| Formula | Space group | Case | Theory | Remark | Q with thermal equilibrium vacancies (Hf-rich limit) [eV] | Q with thermal equilibrium vacancies (C-rich limit) [eV] |
|---|---|---|---|---|---|---|
| HfC | Fm-3m | Ni migration by the vacancy mechanism, on Hf's site, paired with a vacancy of Hf, rich limits set by the pure elements or spontaneous vacancies, ignoring other compounds | r²SCAN | this method missed its lab check; a lower path may be missing; diffusion in real samples may be far faster | 10.74 | 9.29 |